First-principles data

PET-OMat-S (machine-learned potential) gives tetragonal ordered InSb0.5As0.5 [P-4m2, No. 115] a volume of 33.0 Å³ per atom.
HSE06@PBE predicts that trigonal ordered Ga0.75Al0.25P0.875As0.125 [P3m1, No. 156] (biaxially strained by +1.5% in the (0001) plane) has a calculated smallest direct gap of 1.865 eV.
GGA-PBEsol predicts that tetragonal ordered AlP0.5As0.5 [P-4m2, No. 115] (-1% uniaxial strain parallel to [110]) has a lowest optical phonon at the zone centre (negative if imaginary) of 82.79 cm⁻¹.
r2SCAN meta-GGA predicts that MnFe2NiB2 [Fmm2] (+3.6% shear strain between [100] and [010]) has a net moment of 1.19 μB per atom.
optB88-vdW predicts that rhombohedral In2NAs [R3m, No. 160] (biaxially strained by +3% in the (11-20) plane, cell otherwise fixed) (remark: doubtful) has a mean Fermi velocity of 3.351 10⁵ m/s.
r2SCAN meta-GGA predicts that cubic GdPtHgZn intermetallic [F-43m, No. 216] has a net moment of 1.81 μB per atom.
DFT-LDA predicts that orthorhombic ordered InP0.25As0.75 [Cmmm, No. 65] has a volume of 21.6 Å³ per atom.
Experimentally, SiSe2 (Ibam) has a density of 3.65 g/cm³. PBE+D3(BJ) predicts that trigonal SiSe2 [P-3m1, No. 164] has a density of 4.918 g/cm³, a mean distance to the nearest neighbour of 2.466 Å, a lattice constant a of 3.473 Å, a lattice constant c of 6.012 Å and a shortest distance from Si to another atom of 2.466 Å.
DFT-LDA predicts that orthorhombic scandium niobium zirconium fluoride ScNbZr2F6 [Amm2, No. 38] (at a pressure of 3 GPa) has a calculated band gap of 0.00 eV.
rev-vdW-DF2 gives trigonal NiAg9Al2 intermetallic [P-3m1, No. 164] (at a pressure of 2.5 GPa) a volume of 16.4 Å³ per atom.
GGA-PBE gives orthorhombic ordered BaHf0.25Zr0.25Ti0.5O3 [Amm2, No. 38] (biaxially strained by +2% in the (100) plane) a mean electron mass of 0.83 electron masses.
rev-vdW-DF2 gives trigonal ordered TiS1.25Se0.75 [P3m1, No. 156] (P3m1-type order, 15% pairs of dissimilar atoms) a calculated band gap of 0.00 eV.
PET-OMat-S (machine-learned potential) gives TiAu2 [I4/mmm] (remark: without LO-TO splitting) a top optical phonon of 204 cm⁻¹.
Experimentally, Fe (Fm-3m) has an ordered moment of 0.7 μB (fcc, for Fe, metastable fcc phase). GGA-PBEsol gives fcc Fe [Fm-3m, No. 225] (remark: not the ground state) a density of states within about 0.2 eV of the Fermi level of 1.627 states/eV per atom, a mean Fermi velocity of 3.753 10⁵ m/s and a largest spin moment on one atom of 0.000 μB.
PET-OMAD-S (machine-learned potential) predicts that cubic calcium sulfide CaS [Fm-3m, No. 225] (at the lattice parameters of SrS) (remark: without LO-TO splitting) has a top optical phonon of 143 cm⁻¹.
r2SCAN meta-GGA gives orthorhombic PHF2 [P212121, No. 19] a calculated smallest direct gap of 3.456 eV.
PBE+D4 predicts that monoclinic barium nitride BaN2 [C2/c, No. 15] (-3.6% uniaxial strain parallel to [100]) has a density of states within about 0.2 eV of the Fermi level of 0.503 states/eV per atom.
GGA-PBEsol predicts that orthorhombic Fe2PtCo intermetallic [Pmmm, No. 47] has a volume of 12.2 Å³ per atom.
GGA-PBE gives monoclinic ordered CdScAl0.5Ga0.5O4 [Pm, No. 6] (at the lattice parameters of Mg2Sc2AlGaO8) a calculated smallest direct gap of 2.585 eV.
GGA-PBE predicts that rhombohedral copper aluminum telluride CuAlTe2 [R-3m, No. 166] has a lowest optical phonon at the zone centre (negative if imaginary) of 46.04 cm⁻¹.
HSEsol predicts that a two-dimensional crystal of MgFeClBr3 (uniaxially strained in-plane by +4%, normal to a shortest lattice vector, remaining dimensions unchanged) has a largest spin moment on one atom of 3.624 μB.
GW (G0W0@PBEsol) gives α-NaAlO2 [R-3m, No. 166] (biaxially strained by -2.4% in the (0001) plane) a calculated smallest direct gap of 7.673 eV.
GGA-PBE predicts that TiSi2C3 [I-4m2] (-2% biaxial strain in the (001) plane) (remark: doubtful) has a mean electronic relative permittivity of 10.83.
GGA-PBE gives monoclinic Si2GeO6 [C2, No. 5] an energy of formation of -2.37 eV per atom.
PBE+D3(BJ) gives tetragonal K2CaH2Cl2 [P4/mmm, No. 123] (remark: doubtful) a hole mass (harmonic mean over directions) of 1.658 m_e.
r²SCAN+rVV10 predicts that orthorhombic CdPb3STe3 [Pmm2, No. 25] has a calculated smallest direct gap of 1.028 eV.
GGA-PBE gives trigonal magnesium zinc oxide Mg2ZnO3 [P-3m1, No. 164] (-3% uniaxial strain parallel to [0001]) a calculated band gap of 3.10 eV.
r²SCAN+SOC gives tetragonal Hf2Zr4Ni3Pt3Ge6 [P-4m2, No. 115] (under +2.25% shear between [100] and [001]) a mean electron mass of 0.63 electron masses.
HSE06@PBE gives tetragonal lanthanum yttrium aluminum oxide LaYAl2O6 [I-42m, No. 121] (-1.2% uniaxial strain parallel to [100]) a calculated band gap of 5.38 eV.
EAM (force field) predicts that trigonal PtNi2 intermetallic [P-3m1, No. 164] has a volume of 12.0 Å³ per atom.
GW (G0W0@PBE) predicts that Zn2AsI [P3m1] has a calculated smallest direct gap of 1.034 eV.
GGA-PBEsol predicts that L12-ordered NiPt3 has a density of 19.13 g/cm³, a mean distance to the nearest neighbour of 2.704 Å, a lattice constant a of 3.824 Å and a mean distance from the Ni site to its 12 nearest neighbours of 2.704 Å.